Calculated properties

r2SCAN+rVV10 predicts that the reaction Ga-O + H2 → Ga-H + H-O of one molecule with one Ga-O bond in InGaZnO4 glass (one scissile bond of 1.84 Å chosen for a low-energy product, 4 O around the attacked Ga, 2 Ga and 1 Zn around the leaving O at 89° and 96° to the scissile bond) (remark: not checked against measurements; a learned potential made the glass; the search is unsure in glasses with a metal) has a pre-reactive complex energy relative to the separated reactants (free molecule and empty glass) of 0.91 eV.
ωB97M-V without VV10//ωB97X-D3(BJ) gives gaseous Mg(OAc) (name: (acetato)magnesium) a μ of 0.48 D.
unimolecular rate theory on r2SCAN-D4//PBE0-D3(BJ) predicts that gaseous Nb(N(CH3)2)5 (10 Pa in 100 Pa N2) (remark: the same calculation in ωB97M-V missed its lab check on main-group rates) has an upper bound on the total one-step unimolecular decomposition rate constant, as log10(k/s⁻¹), at 100 °C of -3.6, an upper bound on the total one-step unimolecular decomposition rate constant, as log10(k/s⁻¹), at 200 °C of 0.0, an upper bound on the total one-step unimolecular decomposition rate constant, as log10(k/s⁻¹), at 300 °C of 2.4, an upper bound on the total one-step unimolecular decomposition rate constant, as log10(k/s⁻¹), at 400 °C of 4.3 and a conservative (lower-bound) decomposition temperature, total one-step unimolecular rate of 0.01 s⁻¹ of 140 °C.
HSE06 predicts that C_N in wurtzite aluminum nitride (total magnetic moment 0 μB for q = +3 and 1 μB for q = +2) (remark: one charge is never the lowest (negative U); the spin is unsure; such values missed their lab check) has a free-to-bound emission linewidth at 0 K (electron capture in charge state +3) of 0.63 eV.
HSE06-D3(BJ)//r2SCAN+rVV10 gives the reaction Sr(Me2amd)2* → Sr vacancy + Sr(Me2amd)2(g) (Me2amd = N,N'-dimethylacetamidinate) at a top Sr atom (originally bonded to 7 F) on SrF2(111) (1.29 nm² cell) (remark: not checked against measurements) a desorption energy (E_des) of the etch product of 5.06 eV.
ωB97M-V/C-PCM//B3LYP-D4 gives the process CH3C(O)OOH + Si(SiH3)3(OSiH3) → CH3COOH + Si(SiH3)2(OSiH3)2 in the aqueous phase (undissociated solutes at 1 mol L⁻¹ in pure water, no explicit solvent molecules) (remark: checked against only a few measurements) a Gibbs free energy of reaction at 25 °C of -520.8 kJ mol⁻¹.
r2SCAN+rVV10 gives an unsupported 8-cation-layer (111) slab cleaved from ferroelectric o-ZrO2 (Pca21) (c as the polar axis, lateral cell dimensions optimized, areas of the unrelaxed slab, no adsorbates) (remark: not checked against measurements) a lower principal in-plane strain from the bulk's lattice (positive if tensile) of -0.85 % and a higher principal in-plane strain from the bulk's lattice (positive if tensile) of -0.24 %.
LDA predicts that TiO2:Zn,W (rutile, 1 Zn_Ti + 1 W_Ti in 8 f.u.) (most stable configuration found, fully relaxed cell, monoclinic Cm, parent rutile axes with a ≤ b, monodomain, constant strain, T = 0 K) (remark: the same calculation in r2SCAN+rVV10 missed its lab check; functionals give different space groups; the cell is polar, so this may be a frozen ferroelectric's response; undoped rutile TiO2 comes out much too soft) has a lowest principal static dielectric constant of 76.3, a middle principal value of the diagonalised static permittivity tensor of 101 and a static relative permittivity ε_r (maximum principal value) of 160.
rev-vdW-DF2 predicts that TiSi2(s) formation via TiI4(g) + 4 SiH4(g) → TiSi2(s) + 2 SiI2(g) + 8 H2(g) (remark: this method missed its lab check, putting depositions too far uphill) has a reaction energy without zero-point or thermal corrections of 2.23 eV, a Gibbs free energy of reaction at 200 °C and 1 bar partial pressure of each gas of -0.85 eV, a Gibbs free energy of reaction at 300 °C and 1 bar partial pressure of each gas of -1.43 eV and a Gibbs free energy of reaction at 400 °C and 1 bar partial pressure of each gas of -2.02 eV.
r2SCAN ΔSCF on r2SCAN+rVV10 geometries gives an O atom (bonded to C, and to 2 Mo of the surface) of intact adsorbed MeCHO on bare Mo(110) slab (areal coverage of 0.89 per square nanometer) (remark: not checked against measurements) a core-level O 1s binding-energy shift (relative to O bonded to C in gaseous MeCHO, after adding the adsorbate-free surface's work function) of -2.62 eV, an initial-state part of the O 1s shift (relative to O bonded to C in gaseous MeCHO, after adding the adsorbate-free surface's work function) of 1.54 eV and a final-state (screening) part of the O 1s shift (relative to O bonded to C in gaseous MeCHO, after adding the adsorbate-free surface's work function) of -4.16 eV.
ωB97M-V//ωB97X-D3(BJ) gives gaseous CuH (name: copper monohydride) a Cu 4s weight in the excess-electron MO of the relaxed anion of 47 %, a H 1s weight in the excess-electron MO of the relaxed anion of 23 %, an excess-electron MO fraction outside the free atoms' occupied AO shells (optimized anion) of 27 % and a √⟨r²⟩ of the excess-electron orbital at the anion's equilibrium structure of 2.6 Å.
HISS + one-dimensional multiphonon theory with HSE06 coupling predicts that V_Si–P_C in 4H-silicon carbide (space group P63mc, hexagonal) (on the hexagonal site of C and the quasi-cubic site of Si, magnetic moment 1 μB at charge -2 and 0 μB at charge -3, metastable configuration at charge -3) (remark: the same atoms are lower as another defect; such values missed their lab check badly, and real capture can be far faster) has an electron capture cross-section σ_n at 300 K via direct multiphonon emission, defect charge q = -2 before capture of 2.4e-19 cm².
HSE06 ΔSCF on r2SCAN+rVV10 geometries gives a surface Al atom (bonded to 2 F and O, and to F of the adsorbate; 0.2 Å below the adsorbate-free surface's top heavy atom) beside intact adsorbed BF3 on a-Al2O3 with F coverage of 7.2 nm⁻² (areal coverage of 0.90 per square nanometer) (remark: its lab check passed, but had no case like this; one small patch, and a learned potential made the glass; the surface is metastable, as it has a lower form; its calibration, in a metal, may not carry over; a bond of the surface opens) an Al 2p3/2 core-electron binding energy (CEBE) from the adsorbate-free substrate's vacuum level on a scale anchored to one measured line of 81.34 eV.
rev-vdW-DF2//r2SCAN+rVV10 gives the reaction Ta(NtBu)(NMe2)3 → Ta(NtBu)(NMe2)2* + NMe2* (Ta(NtBu)(NMe2)3 = (tert-butylimido)tris(dimethylamido)tantalum) at a full inhibitor layer of aniline (bound by aniline → C6H6N* + ½ H2; 1.9 per nm²), less one molecule per cell, on Ru(0001) (clean surface) (in-plane cell area 1.57 nm²) (remark: not checked against measurements) a transition-state energy relative to the separated reactants of -1.19 eV, an activation barrier from the adsorbed state of 1.06 eV, an E_TS(inhibited) − E_TS(uninhibited), each at its best site of 1.72 eV and a ΔE, separated reactants → adsorbed products of -1.56 eV.
LAK + Boltzmann transport with a constant relaxation time predicts that B2CoMo2 (space group Immm, orthorhombic) (r2SCAN-relaxed structure, a < b < c) (remark: the same calculation in r2SCAN missed its lab check on Hall coefficients for a constant mean free path) has an ordinary low-field Hall coefficient R_H for B ∥ a at 295 K (negative for electrons) of 0.523 ×10⁻¹⁰ m³/C, an ordinary Hall coefficient R_0 at 295 K in a weak field parallel to b (negative for electron-like carriers) of -1.00 ×10⁻¹⁰ m³/C, a normal Hall coefficient at 295 K in a weak magnetic field parallel to c (negative for n-type conduction) of 1.75 ×10⁻¹⁰ m³/C and an ordinary Hall effect (OHE) coefficient averaged over orientations at 295 K (weak field, negative for electrons) of 0.423 ×10⁻¹⁰ m³/C.
HSE06 ΔSCF on r2SCAN geometries predicts that an In atom (with a share of the trapped electrons; neighbours O at 2.15, 2.15, 2.20 and 2.54 Å; nearest metal Ga at 2.84 Å; 1.81 Å from the defect) at an O vacancy (charge 0; the missing O was bonded to 2 In and 1 Ga; nearest metals Ga at 1.5 Å, In at 1.8 Å, In at 2.5 Å, Ga at 3.4 Å and Zn at 3.5 Å) in non-crystalline In–Ga–Zn oxide with [In]:[Ga]:[Zn] = 3:1:2 (remark: not checked against measurements; a learned potential made the glass) has an In 3d chemical shift in binding energy, referenced to the average of all In sites in the defect-free film of 0.02 eV.
HSE06 (relaxed in HSE06) gives O-site vacancy in amorphous quaternary In–Ga–Zn–O, In:Ga:Zn = 2:1:1 (mean across samples, E_F at CBM, reservoir ½O2) (remark: a learned potential made the glass; not checked against measurements) a lowest defect formation energy over all sites, charge state +2 of 1.89 eV and a lowest defect formation energy over all sites, charge state 0 of 2.34 eV.
scalar-relativistic PBE0 predicts that the silicon–osmium neutral-atom pair in isolation (head-on impact, CM-frame energies, lowest electronic state obtained) (remark: not checked against measurements) has a closest-approach distance at 300 eV of 0.800 Å, a closest-approach distance at 1000 eV of 0.567 Å and a closest-approach distance at 3000 eV of 0.3976 Å.
PBE0-D3(BJ)/SMD//B3LYP-D4 gives the NH3-assisted Mo-O hydrolysis step in aqueous etching of MoO3 (modeled by the MoO2(OH)-OMoO2OH cluster) (1 M etchant, +3 explicit H2O, hydrolytic cleavage) (remark: this method missed its lab check; includes the metal's uptake of water; the metal may hold too few waters; forms with a further bridge, which can be much lower, were left out) a free energy of the pre-reaction complex with respect to the isolated reactants at 25 °C of -81.0 kJ mol⁻¹, a Gibbs energy of the transition state relative to the separated reactants (Mo-O breaks and H transfer, 25 °C) of -37.1 kJ/mol and a free energy of the product complex with respect to the isolated reactants at 25 °C of -54.7 kJ mol⁻¹.
r2SCAN+rVV10//rev-vdW-DF2 predicts that an adlayer of MoCp on Mo/N-terminated β-Mo2N(001) (slab cell with a surface area of 1.08 nm²) (remark: not checked against measurements; a forced packing, past saturation) has a mean energy of formation per adsorbate from Mo(s), CH4(g) and H2(g) at 5.6 per nm² of 6.54 eV.
ωB97M(2) with measured sublimation enthalpies and rev-vdW-DF2's formation energy of the solid gives the reaction Ta((CH3)3CN)(N(CH3)2)3(g) + 2 SiCl4(g) + 1/2 H2(g) → TaSi2(s) + CH3C(CH2)CH3(g) + 2 CH3NCH2(g) + 2 HCN(g) + 8 HCl(g) (remark: the same calculation in ωB97M-V missed its lab check) a Δ_rH(298 K) of 11.81 eV.
r2SCAN+rVV10 predicts that tetragonal HfO2 in P42/nmc with Y at 12.5% and Ti at 6.25% of the cation sites and O vacancies at 3.12% of the O sites for charge neutrality (zero external stress, random alloy modelled by one Hf26Y4Ti2O62 SQS) (remark: the tetragonal cell is distorted, and is tetragonal only on average) has an average Born effective charge of Y of 3.98 e, an average Born effective charge of Hf of 5.21 e, an average Born effective charge of Ti of 4.99 e and an average Born effective charge of O of -2.60 e.
r2SCAN predicts that N in the Σ = 5 (310) symmetric tilt boundary of fcc Rh, tilt axis [001] (1.09 at/nm² of solute) (remark: this method missed its lab check) has a segregation energy at the most stable site, relative to the most stable site in bulk Rh (negative = bound) of -1.34 eV.
r2SCAN+rVV10 gives a free-standing α-Ga2O3(01-12) slab (corundum, R-3c) with 10 cation layers (orientation given in the axes of a 5.0 × 5.0 × 13.4 Å cell, both faces clean) (remark: not checked against measurements) a surface formation energy (mean of both faces) of 1.8 J/m2, an energy relative to the bulk β (C2/m) phase of 294.5 meV per cation, an energy of the crystal that it was cut from relative to the bulk β (C2/m) phase of -1.3 meV per cation and a magnitude of the vacuum-level offset between the two faces of 0.00 eV.